{"formula": "monoclinic Sc₅AsSe₅", "sg": "C2/m", "xc": "r2SCAN+rVV10", "resistivity–mean free path product [10⁻¹⁶ Ω m²]": 23.6, "best-axis resistivity scaling figure of merit ρ_0 × λ [10⁻¹⁶ Ω m²]": 20.6, "product of bulk resistivity and mean free path along the least favourable axis [10⁻¹⁶ Ω m²]": 29.8, "transport spin polarisation P_t (negative for minority spin) [%]": 0.00}
{"formula": "orthorhombic strontium nickel nitride (Sr₃Ni₇N₄)", "sg": "Immm", "xc": "PBEsol", "resistivity–mean free path product [10⁻¹⁶ Ω m²]": 24.4, "best-axis resistivity scaling figure of merit ρ_0 × λ [10⁻¹⁶ Ω m²]": 11.3, "product of bulk resistivity and mean free path along the least favourable axis [10⁻¹⁶ Ω m²]": 331.8, "transport spin polarisation P_t (negative for minority spin) [%]": -9}
{"formula": "CrB-type TaB", "xc": "r2SCAN", "resistivity–mean free path product [10⁻¹⁶ Ω m²]": 14.6, "best-axis resistivity scaling figure of merit ρ_0 × λ [10⁻¹⁶ Ω m²]": 12.9, "product of bulk resistivity and mean free path along the least favourable axis [10⁻¹⁶ Ω m²]": 19.3, "transport spin polarisation P_t (negative for minority spin) [%]": 0.00}
{"formula": "orthorhombic Y₂AsO", "sg": "Pmmn", "xc": "r2SCAN", "resistivity–mean free path product [10⁻¹⁶ Ω m²]": 36.4, "best-axis resistivity scaling figure of merit ρ_0 × λ [10⁻¹⁶ Ω m²]": 16.8, "transport spin polarisation P_t (negative for minority spin) [%]": 0.00}
{"formula": "tetragonal lanthanum tantalum nitride (La₄TaN₅)", "sg": "I4", "xc": "r2SCAN", "resistivity–mean free path product [10⁻¹⁶ Ω m²]": 21.6, "best-axis resistivity scaling figure of merit ρ_0 × λ [10⁻¹⁶ Ω m²]": 16.1, "product of bulk resistivity and mean free path along the least favourable axis [10⁻¹⁶ Ω m²]": 26.1, "transport spin polarisation P_t (negative for minority spin) [%]": 0.00}
{"formula": "K2NiF4-type Sr₂RuO₄", "xc": "r2SCAN", "resistivity–mean free path product [10⁻¹⁶ Ω m²]": 33.0, "best-axis resistivity scaling figure of merit ρ_0 × λ [10⁻¹⁶ Ω m²]": 22.5, "product of bulk resistivity and mean free path along the least favourable axis [10⁻¹⁶ Ω m²]": 475.8, "transport spin polarisation P_t (negative for minority spin) [%]": -100}
{"formula": "BaNi2Cu3", "sg": "Cmcm", "xc": "r2SCAN", "resistivity–mean free path product [10⁻¹⁶ Ω m²]": 18.0, "best-axis resistivity scaling figure of merit ρ_0 × λ [10⁻¹⁶ Ω m²]": 13.3, "product of bulk resistivity and mean free path along the least favourable axis [10⁻¹⁶ Ω m²]": 35.0, "transport spin polarisation P_t (negative for minority spin) [%]": 0.00}
{"formula": "orthorhombic MnFeP", "sg": "Pnma", "xc": "r2SCAN", "resistivity–mean free path product [10⁻¹⁶ Ω m²]": 62.3, "best-axis resistivity scaling figure of merit ρ_0 × λ [10⁻¹⁶ Ω m²]": 51.8, "product of bulk resistivity and mean free path along the least favourable axis [10⁻¹⁶ Ω m²]": 70.8, "transport spin polarisation P_t (negative for minority spin) [%]": 56}
{"formula": "tetragonal barium scandium oxide (Ba₂ScO₄)", "sg": "I4/mmm", "xc": "r2SCAN", "resistivity–mean free path product [10⁻¹⁶ Ω m²]": 38.9, "best-axis resistivity scaling figure of merit ρ_0 × λ [10⁻¹⁶ Ω m²]": 26.5, "product of bulk resistivity and mean free path along the least favourable axis [10⁻¹⁶ Ω m²]": 50.9, "transport spin polarisation P_t (negative for minority spin) [%]": -100}
{"formula": "V6Mo5Fe", "sg": "Immm", "xc": "r2SCAN", "resistivity–mean free path product [10⁻¹⁶ Ω m²]": 8.5, "best-axis resistivity scaling figure of merit ρ_0 × λ [10⁻¹⁶ Ω m²]": 7.3, "product of bulk resistivity and mean free path along the least favourable axis [10⁻¹⁶ Ω m²]": 9.7, "transport spin polarisation P_t (negative for minority spin) [%]": -24}
{"formula": "rock-salt TiN", "xc": "r2SCAN", "resistivity–mean free path product [10⁻¹⁶ Ω m²]": 6.0, "best-axis resistivity scaling figure of merit ρ_0 × λ [10⁻¹⁶ Ω m²]": 6.0, "product of bulk resistivity and mean free path along the least favourable axis [10⁻¹⁶ Ω m²]": 6.0, "transport spin polarisation P_t (negative for minority spin) [%]": 0.00}
{"formula": "orthorhombic zirconium gallium oxide (Zr₃GaO)", "sg": "Cmcm", "xc": "r2SCAN", "resistivity–mean free path product [10⁻¹⁶ Ω m²]": 18.1, "best-axis resistivity scaling figure of merit ρ_0 × λ [10⁻¹⁶ Ω m²]": 9.5, "product of bulk resistivity and mean free path along the least favourable axis [10⁻¹⁶ Ω m²]": 53.0, "transport spin polarisation P_t (negative for minority spin) [%]": 0.00}